Calculated properties

| Formula | Space group | System | Method | Remark | Result |
|---|---|---|---|---|---|
| Te-I | - | substitutional iodine, using elemental reference phases for the atomic chemical potentials | rev-vdW-DF2 with HSE06 band edges | an unsure finite-size correction; not checked against measurements | E_form (E_F at midgap) 0.24 eV; thermodynamically stable charge state at E_F = E_VBM + E_g/2 1 e |
| low-density a-InGaZnO4 (ρ = 4.75 g/cm³) | - | O atom (bonded to 1 In, 1 Ga and 1 Zn; to 2 In, 1 Ga and 1 Zn without the defect; 3.72 Å from the defect) at an O vacancy (charge +2; the missing O was bonded to 1 In and 2 Ga; nearest metals Ga at 1.9 Å, Ga at 2.0 Å, In at 2.4 Å, Ga at 3.3 Å and Ga at 3.5 Å) | LAK on r²SCAN geometries | such values missed their lab check; a learned potential made the glass | ¹⁷O quadrupole coupling C_Q (eQV_zz/h) 3.90 MHz |
| NH3* dissociation into NH2* + H* on the Rh(111) surface at an acac coverage of 1.9 nm⁻² | - | 1.57 nm² cell, acac: acetylacetonate | harmonic transition-state theory on rev-vdW-DF2 | this method missed its lab check on clean surfaces' barriers | log10 of the rate constant of the forward reaction in s⁻¹ at 200 °C -0.1; log10 of the rate constant of the forward reaction in s⁻¹ at 300 °C 2.3; log10 of the rate constant of the forward reaction in s⁻¹ at 400 °C 3.9; log10 of the site-normalized backward rate constant in s⁻¹ at unit coverages, 300 °C 4.4 |
| gaseous Mo(NtBu)H2 | - | name: (tert-butylimido)dihydridomolybdenum | ωB97X-D3(BJ) | - | Hirshfeld charge of the molybdenum atom 0.51 e; Hirshfeld charge q(NtBu) -0.12 e; Hirshfeld charge of each terminal hydrogen attached directly to the central molybdenum -0.20 e; Hirshfeld spin population on the Mo atom 2.06; tert-butylimido Hirshfeld spin population -0.09; integrated spin density per monoatomic H ligand of the central Mo (Hirshfeld partitioning) 0.01 |
| zinc blende AlN with Ge on 12.5% of the cation sites and compensating vacancies on 4.17% of the cation sites | - | stress-free, one quasi-random Al40Ge6N48 cell | r²SCAN+rVV10 | - | Bader charge of Al (average) 2.49 e; Bader charge of Ge (average) 2.06 e; Bader charge of N (average) -2.33 e |
| Si-H bond cleavage in SiH2(GeH3)-H (SiGe cluster model) by aqueous OH⁻ | - | plus 3 explicit H2O, etchant conc. 1 M, proceeding associatively on a path other than the lowest found | ωB97M-V/C-PCM//B3LYP-D4 | this method missed its lab check | Gibbs free energy barrier at 25 °C (largest rise from the reactants or any preceding minimum) 77.4 kJ mol⁻¹ |
| clean Ir(111) surface after uptake of 1.3 Cl atoms/nm² | - | 0.76 nm² surface cell | r²SCAN+rVV10 | this method missed its lab check on level shifts | electron work function 5.38 eV; ΔWF vs. unmodified surface -0.26 eV |
| Mo | Im-3m | free-standing 0.67 nm thick (110) film, 3 layers of atoms, upper face decorated with ordered chlorine adatoms at an areal density of 7.1 nm⁻² | PBEsol on rescaled r²SCAN geometries | - | N(E_F) per atom of the conductor 1.03 states/(eV atom) |
| bimolecular oxidative-addition reaction between Ru(CO)4(g) and Si2H6(g) producing Ru(SiH3)2(CO)4(g) | - | - | r²SCAN-D4//ωB97X-D3(BJ) | the same calculation in ωB97M-V missed its lab check on transition metals' reaction enthalpies | molar reaction enthalpy Δ_rH at T = 298 K -171.2 kJ mol⁻¹ |
| PtSi | Pnma | nickel replacing platinum | RPBE | not checked against measurements; the crystal distorts easily, so it may depend on the cell | formation energy relative to the most stable Ni site in the extreme Pt-rich limit, where a native defect has zero formation energy 0.00 eV; formation energy relative to the most stable Ni site in the extreme Si-rich limit, where a native defect has zero formation energy 0.00 eV; ΔE_f relative to the most stable Ni site (midpoint chemical potentials) 0.00 eV |
| V_As near the interface of Al2O3 with cation-terminated In0.5Ga0.5As(001) | - | site bound to 2 Ga and 2 In in In0.5Ga0.5As, 7.9 Å from interface 2, where its lower cation-terminated (001) face meets Al2O3 | HSE06 hybrid DFT | one site in one model | net spin moment of the cell at charge -1 0.00 μ_B; shortest distance between neighbouring atoms across the vacancy, Ga-In, charge state -1 2.80 Å |
| amorphous GaF3 | - | reaction Ga* + 3 F* + 3 Sn(acac)2(g) → Ga vacancy + Ga(acac)3(g) + 3 SnF(acac)(g) at a top Ga atom (originally bonded to 5 F), 1.39 nm² cell | ωB97M-V//r²SCAN+rVV10 | r2SCAN+rVV10 missed its lab check on which materials etch; one site of one small amorphous model | ΔE_rxn per atom removed (overall reaction) 1.17 eV |